Computed values

Crystal; Space group; System; Functional; Remark; Result; experimental value
PdRhAl4; P4/mmm; 1 + 1 superlattice; MACE-MPA-0 (machine-learned potential); -; bulk modulus K 107 GPa; -
HfCo4Zn; F-43m, #216; -; DFT (r2SCAN); doubtful; total magnetic moment per atom 0.94 μB per atom; -
tin ditelluride; P63mc, #186; -; DFT (PBEsol); -; E_form -0.12 eV per atom; -
Li2Au2SeS; C2/m, #12; 2:2 superlattice; DFT (PBEsol); -; atomic volume 23.4 Å³ per atom; -
Ti3Sn; Pm-3n, #223; -; rMS-RPBEl; doubtful: it includes the strain energy of another functional's geometry; E_form -0.34 eV per atom; -
U2SbAsSe2; P21/m; 2 + 2 superlattice; LDA+SOC; -; "mean density of states in a window of roughly ±0.4 eV centred on EF 1.840 states/eV per atom; largest single-site spin moment (m_max) 1.510 μB; highest atom-resolved orbital moment mL in absolute value 1.892 μB"; -
Ta5Nb5Mn2; Pmmm, #47; 1:1 superlattice; SevenNet-l3i5 (machine-learned potential); -; bulk modulus K 191 GPa; -
Cu4Sn2BiSb; P-6m2; 1 + 1 superlattice; DFT (r2SCAN); -; E_form 0.05 eV per atom; -
SrMgPd2Si2; P-3m1, #164; -; LAK; -; computed E_gap 0.00 eV; -
InAl2NAsP; Pc, #7; 2:2 superlattice; DFT (r2SCAN); -; "theoretical density 4.128 g/cm³; average nearest-neighbor distance 2.178 angstrom; unit-cell parameter a 9.252 angstrom; length of lattice vector b 7.624 angstrom; c-axis lattice parameter 6.586 angstrom; conventional-cell β 90.04 degrees"; -
Hf3Te2Se; R32, #155; -; PET-MAD-S 1.6 (machine-learned potential); -; E_form -0.89 eV per atom; -
WV2Re2Al; Pm, #6; 2:2 superlattice; r2SCAN+SOC; -; atomic volume 14.8 Å³ per atom; -
indium(I) bromide; Fm-3m, #225; -; DFT (r2SCAN); doubtful: it includes the strain energy of another functional's geometry; E_form -0.79 eV per atom; InBr (orthorhombic, Cmcm): formation enthalpy = -176 kJ/mol, or -0.912 eV/atom
YLuTa2S8; P2/m, #10; 1:1 superlattice; SevenNet-0+D3(BJ) (machine-learned potential); -; atomic volume 21.9 Å³ per atom; -
Zr3Ti3Sn2; P-6m2; 1 + 1 superlattice; BEEF-vdW; -; mean density of states in a window of roughly ±0.4 eV centred on EF 1.201 states/eV per atom; -
Ca2Co2SnSi; P4mm, #99; 1:1 superlattice; DFT (LDA); -; mean density of states in a window of roughly ±0.4 eV centred on EF 0.796 states/eV per atom; -
Ta4WRu3; P4/mmm, #123; -; DFT (PBEsol); -; atomic volume 15.7 Å³ per atom; -
tin disulfide; Fd-3m, #227; -; DFT (PBEsol); -; E_form -0.44 eV per atom; SnS2 (P-3m1): formation enthalpy = -36.7 kcal/mol (298 K)
KRbEu2O4; P2/m, #10; 1:1 superlattice; MACE-MPA-0 (machine-learned potential); -; "G_VRH 39.00 GPa; Young's modulus (Voigt–Reuss–Hill average) 97.65 GPa; Poisson's ratio (Voigt–Reuss–Hill average) 0.252; longitudinal sound velocity vl (polycrystalline) 4.546 km s⁻¹; transverse sound velocity vt of the polycrystalline aggregate 2.618 km s⁻¹; θD from elastic constants 330.5 K"; -
Cr4AsP; P4/mmm; 1 + 1 superlattice; DFT (PBEsol); not the ground state; total magnetic moment per atom 1.19 μB per atom; -
Zn4SeTe3; R3m, #160; -; DFT (r2SCAN); doubtful: it includes the strain energy of another functional's geometry; E_form -0.61 eV per atom; -
niobium disulfide; P63/mmc, #194; -; r2SCAN+D3(BJ); -; E_form -1.28 eV per atom; NbS2 (phase not stated): formation enthalpy = -356 kJ/mol (298.15 K)
TaMoC2; P-6m2, #187; 1:1 superlattice; WC; -; mean density of states in a window of roughly ±0.4 eV centred on EF 0.521 states/eV per atom; -
Sr2MgH6; P-3m1, #164; -; RPA@r2SCAN; -; E_form -0.53 eV per atom; -